We ran r2SCAN+rVV10 on monoclinic HgAu2Se2 (C2/m) and found that its electron mass (at 19° from a) is 0.18 m_e, its electron mass (along b) is 1.2 m_e and its electron mass (at 19° from the normal to the ab plane) is 1.5 m_e.
We ran r2SCAN+U on Sr7Mn4O12 (P21/c) and found that its magnetic moment is 0.00 μB/atom.
When orthorhombic zinc metagermanate (Amm2) is calculated with DFT-r2SCAN, the bulk over shear modulus is 2.59, the longitudinal sound speed is 5.95 km/s, the transverse sound speed is 3.01 km/s, the mean sound speed is 3.37 km/s, the Debye temperature is 415 K and the minimum lattice thermal conductivity is 1.1 W/(m K).
When monoclinic Sc3CSeF (P2_1/m) is calculated with DFT-r2SCAN, the absorption of a small sphere in water (400 to 700 nm) is 12 μm²/μm³ and the absorption of a small sphere in water (700 to 1350 nm) is 10 μm²/μm³.